Task: estimate the DFT (r2SCAN) result for ZnPo (P63mc) (+2% biaxial strain in the (0001) plane).
Answer: elastic strain energy 6.744 meV/atom and average in-plane stress (tensile positive) 1.633 GPa

Q: What does DFT-PBEsol give for AgInSe2 (P42/m) (+1% uniaxial strain along [100], other dimensions held)?
A: The elastic strain energy is 0.067 meV/atom and the σ (uniaxial, tension positive) is 0.102 GPa.

Task: estimate the DFT-PBEsol result for orthorhombic CsUTiTe5 (Pmma) (under biaxial strain of +2.4% in the (001) plane, other dimensions fixed) (remark: doubtful).
Answer: elastic strain energy 7.428 meV/atom

Q: What does DFT-PBEsol give for monoclinic ScAgV2O7 (C2) (uniaxial strain ε = -2.4% along [100])?
A: The elastic strain energy is 1.911 meV/atom and the σ (uniaxial, tension positive) is -1.732 GPa.

Task: estimate the DFT (r2SCAN) result for monoclinic Ag4SnSiS6 (Cm) (+1.5% [100]/[010] shear strain).
Answer: elastic strain energy 0.222 meV/atom and shear stress component 0.211 GPa

Task: estimate the PET-OMat-S (machine-learned potential) result for tetragonal Ba3In2O6 (I4/mmm) ((001) biaxial strain, ε = -2.4%).
Answer: elastic strain energy 12.97 meV/atom and average in-plane stress (tensile positive) -4.950 GPa

Q: What does EAM (force field) give for orthorhombic Co5Ni3Pt2 (Amm2) (+4.5% [010]/[001] shear strain)?
A: The elastic strain energy is 3.752 meV/atom and the shear stress component is 2.352 GPa.

Task: estimate the MACE-MPA-0 (machine-learned potential) result for cubic ScHfCoNi (F-43m) (+3.38% [001]/[110] shear strain).
Answer: elastic strain energy 2.762 meV/atom and shear stress component 1.661 GPa

Q: What does PET-OMAD-S (machine-learned potential) give for Sc4PtNi2Al (R-3m) (-1% biaxial strain in the (0001) plane)?
A: The elastic strain energy is 2.090 meV/atom and the average in-plane stress (tensile positive) is -2.011 GPa.

Task: estimate the DFT-PBEsol result for Ge2SiN4 (Fd-3m) (-2.25% biaxial strain in the (001) plane).
Answer: elastic strain energy 15.54 meV/atom and average in-plane stress (tensile positive) -12.02 GPa

Q: What does EAM (force field) give for hcp magnesium (P63/mmc) ((0001) biaxial strain, ε = +1%)?
A: The elastic strain energy is 1.271 meV/atom and the average in-plane stress (tensile positive) is 0.888 GPa.

Q: What does PET-OMat-S (machine-learned potential) give for orthorhombic V3CP (Cmcm) ((001) biaxial strain, ε = -0.5%)?
A: The elastic strain energy is 0.700 meV/atom and the average in-plane stress (tensile positive) is -1.960 GPa.

Q: What does OFR2 give for Al8N4AsP3 (Cm) (+0.75% uniaxial strain along [010])?
A: The elastic strain energy is 0.705 meV/atom and the σ (uniaxial, tension positive) is 1.450 GPa.

Q: What does DFT (r2SCAN) give for Nb6MnMg (Pm-3) (-1.6% uniaxial strain along [111])?
A: The elastic strain energy is 0.941 meV/atom and the σ (uniaxial, tension positive) is -1.107 GPa.

Q: What does Stillinger-Weber (force field) give for trigonal CdZn2SeTe2 (P3m1) (+1.5% strain along [11-20], no Poisson relaxation)?
A: The elastic strain energy is 1.604 meV/atom and the σ (uniaxial, tension positive) is 1.225 GPa.

Task: estimate the MACE-MPA-0 (machine-learned potential) result for monoclinic BaSr3Pt4Te4 (C2/m) (uniaxial strain ε = -0.5% along [010]).
Answer: elastic strain energy 0.102 meV/atom and σ (uniaxial, tension positive) -0.242 GPa

Task: estimate the DFT-PBEsol result for tetragonal Ag2ZnSiS4 (I-4) ((001) biaxial strain, ε = -4.5%).
Answer: elastic strain energy 19.54 meV/atom and average in-plane stress (tensile positive) -3.504 GPa

Q: What does DFT-PBEsol give for Sr2Rh2GeSi (P4mm) (-3% biaxial strain in the (001) plane, other dimensions held) (remark: doubtful)?
A: The elastic strain energy is 24.39 meV/atom.

Task: estimate the DFT-PBEsol result for orthorhombic Ag2GeSTe2 (Cmc21) (uniaxial strain ε = +1.6% along [100]).
Answer: elastic strain energy 0.755 meV/atom and σ (uniaxial, tension positive) 0.594 GPa

Q: What does rVV10 give for triclinic C10H4Cl5NO2S (P-1) (uniaxial strain ε = -2% along [001])?
A: The elastic strain energy is 0.202 meV/atom and the σ (uniaxial, tension positive) is -0.239 GPa.

Task: estimate the GFN1-xTB (tight binding) result for InGaAl3P5 (R3m) (+3.6% biaxial strain in the (0001) plane, other dimensions held).
Answer: elastic strain energy 27.35 meV/atom and average in-plane stress (tensile positive) 4.961 GPa

Task: estimate the DFT (r2SCAN) result for Si2GeC3 (Cm) (+0.8% biaxial strain in the (100) plane).
Answer: elastic strain energy 2.395 meV/atom and average in-plane stress (tensile positive) 4.505 GPa

Q: What does DFT (r2SCAN) give for cubic ReSTe (F-43m) ((111) biaxial strain, ε = +3%)?
A: The elastic strain energy is 18.55 meV/atom and the average in-plane stress (tensile positive) is 4.287 GPa.

Q: What does PET-OMat-S (machine-learned potential) give for CoPt2Cu3 (Pmmm) (+1.5% biaxial strain in the (001) plane)?
A: The elastic strain energy is 5.448 meV/atom and the average in-plane stress (tensile positive) is 4.384 GPa.

Task: estimate the EAM (force field) result for tetragonal FePt2Ni (P4/mmm) (+6.75% [110]/[001] shear strain).
Answer: elastic strain energy 15.88 meV/atom and shear stress component 5.950 GPa

Task: estimate the DFT-PBEsol result for α2-trititanium aluminide (+3.6% [1-100]/[0001] shear strain).
Answer: elastic strain energy 4.107 meV/atom and shear stress component 2.273 GPa

Q: What does PET-OMat-S (machine-learned potential) give for monoclinic Cu2HgSnS3Te (Cm) (+5.4% [001]/[010] shear strain)?
A: The elastic strain energy is 5.195 meV/atom and the shear stress component is 1.281 GPa.

Q: What does HSE03 give for monoclinic niobium diphosphide (C2/m) ((001) biaxial strain, ε = +3%)?
A: The elastic strain energy is 28.59 meV/atom and the average in-plane stress (tensile positive) is 8.650 GPa.

Q: What does PET-MAD-S 1.6 (machine-learned potential) give for Al6GaP4As3 (R3m) (-0.8% biaxial strain in the (0001) plane)?
A: The elastic strain energy is 1.517 meV/atom and the average in-plane stress (tensile positive) is -1.407 GPa.

Task: estimate the EAM (force field) result for orthorhombic Ni2AgCu5 (Pmm2) (uniaxial strain ε = -2% along [100]).
Answer: elastic strain energy 1.640 meV/atom and σ (uniaxial, tension positive) -2.279 GPa

Q: What does SevenNet-0 (machine-learned potential) give for orthorhombic Mn2Co3Si (Cmmm) (under biaxial strain of +3% in the (001) plane, other dimensions fixed)?
A: The elastic strain energy is 23.05 meV/atom and the average in-plane stress (tensile positive) is 10.77 GPa.

Task: estimate the SevenNet-0 (machine-learned potential) result for TiAu4 (I4/m) (+3% uniaxial strain along [110], other dimensions held).
Answer: elastic strain energy 7.006 meV/atom and σ (uniaxial, tension positive) 4.065 GPa